## InSbCl6 (P312, trigonal), neutral Cl vacancy, cell size N_atoms = 24
r²SCAN+D3(BJ) results
mean outward shift of the defect site's first shell of neighbours: -0.163 Å
largest shift of a host atom: 0.352 Å